Calculated properties

[ωB97M-V//r2SCAN+rVV10] a-SiO2 slab with 4.1 surface OH per nm², full inhibitor layer of butylamine (bound by BuNH2 + OH* → C4H10N* + H2O), 1.45 nm² cell, 3.4 molecules per nm² (remark: r2SCAN+rVV10 missed its lab check on layers' densities and losses; one patch of a glass that a learned potential made; the full layer is unfavourable at 200 °C and 100 Pa; the slab has a lower form; this layer may not form): average reaction energy per molecule = 0.11 eV, ΔE for re-adding the most weakly bound molecule to the layer = 0.22 eV
[HSE06 on r2SCAN geometries] underdense amorphous InGaZnO4 of density 5.24 g/cm³, O atom (bonded to 2 In and 1 Ga; 3.15 Å from the defect) at an O vacancy (charge +2; the missing O was bonded to 1 In, 1 Ga and 1 Zn; nearest metals In at 2.3 Å, Zn at 2.4 Å, Ga at 2.8 Å, In at 3.1 Å and Ga at 3.4 Å) (remark: such values missed their lab check; a learned potential made the glass): ¹⁷O quadrupolar coupling constant C_Q = 4.99 MHz